Simulation summary

formula & space group & functional & result & observed \\
\hline
β-calcium chromite & - & r²SCAN+U & density ρ 4.82 g/cm³; ΔE vs. competing phases -71 meV atom⁻¹ & density 4.87 g/cm³ (β) \\
ScSiBi4 & C2/m & r²SCAN+rVV10 & density ρ 8.34 g/cm³; ΔE vs. competing phases 65 meV atom⁻¹; energy of cohesion 3.43 eV/atom; DOS at E_F 0.28 per eV per atom & - \\
Cs23Ba3GdNi4F48 & P1 & r²SCAN+U & density ρ 4.40 g/cm³; ΔE vs. competing phases 40 meV atom⁻¹ & - \\
BaNi2Cl6 & P2_1/c & r²SCAN+U & density ρ 3.49 g/cm³; ΔE vs. competing phases 31 meV atom⁻¹ & - \\
CuFeF6 & R32 & r²SCAN+U & density ρ 4.08 g/cm³; ΔE vs. competing phases -1 meV atom⁻¹ & - \\
ZnSnWSe5 & P-1 & r²SCAN+rVV10 & density ρ 6.65 g/cm³; ΔE vs. competing phases 38 meV atom⁻¹; energy of cohesion 3.95 eV/atom; DOS at E_F 0.03 per eV per atom & - \\
LaCu5Si & C2/m & r²SCAN & density ρ 7.36 g/cm³; ΔE vs. competing phases 60 meV atom⁻¹; energy of cohesion 4.24 eV/atom; DOS at E_F 0.41 per eV per atom & - \\
Cu2PtSi & P4/nmm & r²SCAN & density ρ 11.43 g/cm³; ΔE vs. competing phases 119 meV atom⁻¹; energy of cohesion 4.76 eV/atom; DOS at E_F 0.30 per eV per atom & - \\